Compound & Symmetry & System & measured & Theory & Remark & Result \\
\hline
CsCl-type AlPd & - & neutral point defect V_Pd, supercell size: 32 atoms & - & AM05 & - & electronic DOS in a window of about ±0.4 eV centered on the Fermi energy 0.326 states/eV per atom \\
ZrSSe & P3m1 & - & - & r2SCAN+D3(BJ) & - & directionally averaged hole effective mass (harmonic mean) 0.402 m₀ \\
C54 TiSi2(100) slab & Fddd, No. 70 & 5.9 Å slab & - & PET-MAD-S 1.6 (machine-learned potential) & - & surface energy σ 2.16 J/m2 \\
CaMg3F8 & Pm-3m & - & - & PBEsol & - & static ε_r 10.5 \\
NiFe(100) slab & C2/m, No. 12 & 4.1 Å slab & - & PBEsol & - & magnetization M 1.77 Bohr magnetons per atom \\
Pd4Ni2Ge3 & Amm2, No. 38 & - & - & optB88-vdW & - & electronic DOS in a window of about ±0.4 eV centered on the Fermi energy 0.336 states/eV per atom \\
CuSe2 & Pa-3 & - & - & r²SCAN & - & electronic DOS in a window of about ±0.4 eV centered on the Fermi energy 0.558 states/eV per atom \\
GaInAsSb & R3m, No. 160 & neutral point defect V_In, supercell size: 28 atoms & - & PBEsol & - & total magnetic moment per cell 0.947 μ_B; largest on-site spin moment 0.454 μ_B \\
HgGeSe2 & Pmn21 & (100) surface, 9.8 Å film & - & PBEsol & - & electron affinity (EA) 4.99 eV \\
CdHgTe2 & P3m1 & (11-20) surface, 11.5 Å film & - & LDA & - & electron affinity (EA) 4.55 eV \\
orthorhombic MgSiN2(100) slab & Pna21, No. 33 & 5.3 Å slab & bulk MgSiN2 (Pna21): band gap = 5.6 eV (X-ray emission and absorption) & LDA & - & calculated energy gap 2.28 eV \\
Pb5S3Se2(11-20) slab & R-3m, No. 166 & 4.2 Å slab & - & PBEsol & - & ionisation energy 4.82 eV \\
Hf2TiCN2(010) slab & Imm2, No. 44 & 4.5 Å slab & - & PBE+rVV10L & - & E_vac − E_F 2.67 eV \\
Ba2HfZrO6 & P4/mmm, No. 123 & point defect F_O (next to 1 Hf and 1 Zr), 16.7% F doping & - & r2SCAN+D3(BJ) & doubtful: the moment doesn't fit the electron count, so bands are partly filled on this k-mesh & total magnetic moment per cell 0.833 μ_B; largest on-site spin moment 0.225 μ_B \\
ZnGeN2 & P3m1 & (11-20) surface, 9.5 Å film & bulk ZnGeN2 (orthorhombic, Pna21): band gap = 3.3 eV & PBEsol & doubtful: the gap is so narrow that the bands may be crossed or inverted & calculated energy gap 0.11 eV \\
VW2Si6(110) slab & Immm, No. 71 & 8.8 Å slab & - & PBEsol & - & calculated energy gap 0.00 eV \\
In2Ga4P3As3 & P1 & - & - & PBEsol & - & directionally averaged hole effective mass (harmonic mean) 0.103 m₀; G_VRH 40.28 GPa; E_VRH 101.6 GPa; Poisson's ratio (Voigt–Reuss–Hill average) 0.261; hardness (Vickers, empirical estimate) 6.082 GPa; longitudinal sound velocity v_l (polycrystalline) 5.004 km/s \\
SnSi4C5 & P3m1, No. 156 & neutral point defect Cu_i, 30-atom supercell, referenced to the pure elements & - & PET-OMat-S (machine-learned potential) & - & defect formation enthalpy ΔH_f 4.08 eV \\
ZnIn2S4 & - & point defect Se_S (next to 3 Zn) in a sheet, 1 out of 16 & - & rSCAN & doubtful & E_vac − E_F 6.69 eV \\
CoAgSn2(100) slab & Pmn21, No. 31 & 3.9 Å slab & - & r²SCAN & doubtful: it includes the strain energy of another functional's geometry & surface energy σ 0.69 J/m2 \\
SrMgF4 & Cmc21 & (010) surface, 22.1 Å film & - & PBE0@PBE & - & ionisation energy 10.16 eV \\
AlB2-type ScB2 & P6/mmm & - & formation enthalpy = -307 kJ/mol (AlB2 type, solution calorimetry) & PBEsol & - & ΔH_f -0.90 eV per atom \\
Co4SiGe3 & R3, No. 146 & point defect Zn_Co (next to 6 Co, 6 Ge and 1 Si), 6.25% zinc-substituted, +1% equibiaxial strain in (0001) ∥ cubic {111} & - & PBE & - & lattice parameter a 6.568 Å; unit-cell parameter c 7.937 Å; mean distance between the dopant and its 13 nearest neighbours 2.679 Å; ΔV_atom/V_atom 1.172 % \\
C14 HfAl2 & P63/mmc, No. 194 & neutral point defect V_Hf, supercell size: 36 atoms & - & r²SCAN & - & electronic DOS in a window of about ±0.4 eV centered on the Fermi energy 0.324 states/eV per atom \\
Al3As2PO12 & C2, No. 5 & - & - & HSEsol & - & calculated energy gap 5.99 eV \\
TiGeN2O & Cc, No. 9 & - & - & MACE-MPA-0 (machine-learned potential) & - & G_VRH 32.39 GPa; E_VRH 82.22 GPa; highest zone-center phonon frequency of the computed cell 690.2 cm⁻¹; energy of mixing ΔE_mix (reference states: Ti2N2O and Ge2N2O, both in space group Cmc21) 48.95 meV atom⁻¹; Poisson's ratio (Voigt–Reuss–Hill average) 0.269; longitudinal sound velocity v_l (polycrystalline) 5.456 km/s \\
IrCoSi2(001) slab & P21, No. 4 & 4.6 Å slab & - & LDA & doubtful: it includes the strain energy of another functional's geometry & surface energy σ 2.10 J/m2 \\
Ag2O3 & Fdd2 & (010) surface, 9.6 Å film & - & PBEsol & - & ionisation energy 6.59 eV \\
Ta3N5(001) slab & Cmcm, No. 63 & 10.2 Å slab & - & LDA & - & electron affinity (EA) 3.76 eV \\
PdCrO2 & R-3m, No. 166 & neutral point defect C_i, supercell size: 28 atoms & - & SCAN & not the ground state & electronic DOS in a window of about ±0.4 eV centered on the Fermi energy 0.166 states/eV per atom; spin polarization near the Fermi level 0.09 %; total magnetic moment per cell 19.94 μ_B; largest on-site spin moment 2.831 μ_B \\
Mg2AsH & P4/mmm, No. 123 & point defect Se_As, 1 out of 8 & - & PBEsol & - & ΔE_sub -0.89 eV \\
wurtzite CdTe & P63mc & (10-10) surface, 12.1 Å film & - & revPBE & doubtful: it includes the strain energy of another functional's geometry & surface energy σ 0.12 J/m2 \\